{"formula": "reaction HfCp2(NH)Cl* → HfCp2NCl* + H* on Hf/N-terminated HfN(100)", "xc": "rev-vdW-DF2", "remark": "this method missed its lab check; the barrier may be too low, as DFT didn't follow the whole path; the barrier may be far too high, as the path may not begin at the reactant's lowest pose", "Ea from the adsorbed reactant [eV]": 1.56}
{"formula": "reaction Ru(dmbd)(CO)3* → Ru(CH3C(CH)C(CH2)CH3)(CO)3* + H* on Ru(0001) precovered with 10.1 H per nm²", "case": "1.59 nm² cell, dmbd: 2,3-dimethylbutadiene", "xc": "RPBE//rev-vdW-DF2", "remark": "a ligand is bound by another atom than usual; the search may have missed a lower arrangement of the layer", "Ea from the adsorbed reactant [eV]": 0.66}
{"formula": "bond scission of adsorbed Co(CH2CHCH2)(CO)3 that gives Co(CH2CHCH)(CO)3* and H* on cobalt (0001)", "xc": "rev-vdW-DF2", "remark": "this method missed its lab check; a ligand is bound by another atom than usual; it probably has a faster way to split", "Ea from the adsorbed reactant [eV]": 0.49}
{"formula": "SiH3Cl(ads) → SiH3(ads) + Cl(ads) on C54 TiSi2(111) (Si termination, CH3CH(CH3)O precoverage 4.4 nm⁻²)", "case": "1.36 nm² of surface per periodic cell", "xc": "RPBE//rev-vdW-DF2", "remark": "the surface itself rearranges; the layer rearranges into a lower form than its reference; an adsorbed state may be short-lived; the layer has a lower arrangement that the search missed; the saddle has no imaginary mode on a rigid slab; counts from the reactant's rearranged layer; the top may be too high, as its layer is in a higher form than the reactant's; the search may have missed a lower arrangement of the layer; further bonds break past the saddle", "Ea from the adsorbed reactant [eV]": 1.58}
{"formula": "*CH3CH(CH3)NCHCNCH(CH3)CH3 → *CH3CH(CH3)NCHCNC(CH3)CH3 + *H on the Co/Si-terminated CoSi2(110) facet", "xc": "r²SCAN+rVV10//rev-vdW-DF2", "remark": "the same calculation in rev-vdW-DF2 missed its lab check", "Ea from the adsorbed reactant [eV]": 1.07}
{"formula": "the reaction CH2NH* → CH2* + NH* on Al-terminated D023-ZrAl3(110)", "xc": "optB88-vdW//rev-vdW-DF2", "remark": "the same calculation in rev-vdW-DF2 missed its lab check", "Ea from the adsorbed reactant [eV]": 1.01, "apparent activation energy relative to the gas-phase reactant [eV]": -0.82}
{"formula": "bond scission of adsorbed CH3CH2CH2C that gives CH3CH2CHC* and H* on rhodium (100)", "xc": "optB88-vdW//rev-vdW-DF2", "remark": "the same calculation in rev-vdW-DF2 missed its lab check", "Ea from the adsorbed reactant [eV]": 0.66}
{"formula": "the reaction N2H4* → NH2NH* + H* on Mo(321) precovered with 7.2 Cl per nm²", "case": "1.11 nm² cell", "xc": "r²SCAN+rVV10//rev-vdW-DF2", "remark": "the same calculation in rev-vdW-DF2 missed its lab check on clean surfaces' barriers", "Ea from the adsorbed reactant [eV]": 0.63, "transition-state energy relative to the separately adsorbed products [eV]": 1.27, "TS energy shift, covered minus clean surface, gas-referenced [eV]": 0.10}
{"formula": "reaction Al(EtCp)I2* → AlI2* + (EtCp)* on Al-terminated Ni2Al3(10-11)", "xc": "r²SCAN+rVV10//rev-vdW-DF2", "remark": "the same calculation in rev-vdW-DF2 missed its lab check; an adsorbate's ring lies on the surface, and has nearly left its metal", "Ea from the adsorbed reactant [eV]": 0.39}
{"formula": "AlCpCl2(ads) → AlCpCl(ads) + Cl(ads) on Al/Ru-terminated RuAl (110)", "xc": "r²SCAN+rVV10//rev-vdW-DF2", "remark": "the same calculation in rev-vdW-DF2 missed its lab check; an adsorbate's ring lies on the surface, and has nearly left its metal; the slab's lower magnetic state isn't used; the top lies below the separated reactants or products", "Ea from the adsorbed reactant [eV]": 0.34}
{"formula": "reaction Mo(N(CH3)2)4* → Mo(N(CH3)2)3* + N(CH3)2* on Si-terminated tetragonal MoSi2(112) precovered with 4.8 H per nm²", "case": "1.65 nm² of surface per periodic cell", "xc": "optB88-vdW//rev-vdW-DF2", "remark": "the same calculation in rev-vdW-DF2 missed its lab check on clean surfaces' barriers; the saddle has no imaginary mode on a rigid slab; the surface itself rearranges", "Ea from the adsorbed reactant [eV]": 0.43}
{"formula": "reaction Ir(MeCp)(cod)* → Ir(cod)* + (MeCp)* on Ir(111) precovered with 5.0 O per nm²", "case": "1.61 nm² cell, cod: 1,5-cyclooctadiene", "xc": "rev-vdW-DF2", "remark": "this method missed its lab check on clean surfaces' barriers; the barrier may be too high, as the path starts above the reactants' lowest state; the saddle is mainly another motion than the bond's breaking", "Ea from the adsorbed reactant [eV]": 1.15}